Calculated properties

When the reaction Si-N + CH3OH → Si-OCH3 + H-N of one molecule with one Si-N bond in amorphous SiOCN (hydrogen content 11 at.%, cell composition Si40O40N18C10H14) (for one 1.78 Å bond taken as typical, with N (3-fold coordinated by Si, at 109° and 126° to the bond) displaced from the attacked Si (coordinated to 1 O, 2 N and 1 C)) is calculated with rev-vdW-DF2 on r²SCAN+rVV10 geometries (remark: not checked against measurements; the glass is a bond-switching model), the energy of the molecular precursor state relative to the gas-phase molecule plus the empty glass is -0.06 eV. When the reaction Si-CH3 + HBr → Si-Br + CH4 of one molecule with one Si-CH3 bond in OSG (SiCOH) with one methyl group per Si atom (modeled as Si22C22O33H66) (for one 1.85 Å Si–C bond selected for low transition-state energy, attacked Si coordinated by 2 O and 2 C, leaving C by 3 H and 1 Si, at 111°, 111° and 113° to the breaking bond) is calculated with rev-vdW-DF2 on r²SCAN+rVV10 geometries (remark: not checked against measurements; the glass is a bond-switching model), the energy of the molecular precursor state relative to the gas-phase molecule plus the empty glass is -0.31 eV. When the reaction Zn-O + H2 → Zn-H + H-O of one molecule with one Zn-O bond in non-crystalline InGaZnO4 (for cleavage of one typical Zn–O bond of length 2.05 Å, Zn center bound to 5 O, departing O bound to 2 In and 2 Zn, angles at O of 94°, 101° and 118° to the bond) is calculated with rev-vdW-DF2 on r²SCAN+rVV10 geometries (remark: not checked against measurements; a learned potential made the glass; the search is unsure in glasses with a metal), the energy of the molecular precursor state relative to the gas-phase molecule plus the empty glass is 1.26 eV.